| crystal | space group | functional | lowest q = 0 optical phonon frequency ν_opt (minus sign if imaginary) [cm-1] |
|---|---|---|---|
| CaFeN₃ | Cmcm, No. 63 | PET-OMat-S (machine-learned potential) | -77.50 |